First-principles data

We ran GGA-PBE on W3Au (space group Fm-3m) and found that its formation energy is 0.55 eV per atom.
We ran r²SCAN on Au2BrCl (space group I41md) and found that its hole mass (harmonic mean over directions) is 0.530 m_e, its shear modulus (Hill average) is 2.20 GPa, its Young's modulus (Hill average) is 6.31 GPa, its highest zone-centre vibration of the computed cell is 304.3 cm⁻¹, its Poisson's ratio (Hill average) is 0.435 and its longitudinal speed of sound in a polycrystal is 1.575 km/s.
We ran GGA-PBEsol on the (001) surface of In (space group Cmce) (10.1 Å film) (remark: doubtful) and found that its density of states within about 0.2 eV of the Fermi level is 0.476 states/eV per atom.
We ran r²SCAN on a neutral O vacancy (VO) in wurtzite MgO (space group P6_3mc, hexagonal) (supercell of 48 atoms, under oxygen-rich conditions) and found that its formation energy is 6.70 eV.
When the (010) surface plane of Bi3SbSeTe5 (space group Cm, monoclinic) (6.5 Å thin film) is calculated with PBE+D3 (remark: doubtful: the cell's symmetry or starting geometry may have kept it from a lower structure), the electron affinity is 3.91 eV.
We ran GGA-PBEsol on a 2D form of GaIn2Sb3Se6Te3 and found that its mean distance to the nearest neighbour is 2.774 Å, its height between the outermost atoms is 6.640 Å, its lattice constant a is 6.931 Å, its mean distance from Ga to its 6 nearest neighbours is 2.697 Å and its mean distance from In to its 6 nearest neighbours is 2.800 Å.
We ran GGA-PBEsol on the (010) surface plane of N3Nb2Ti (space group Cmcm, orthorhombic) (7.6 Å thin film) and found that its density of states within about 0.2 eV of the Fermi level is 0.467 states/eV per atom.
When AgLaMg2 (space group Fm-3m, cubic) is calculated with LDA, the density of states within about 0.4 eV of the Fermi level is 0.514 states/eV per atom.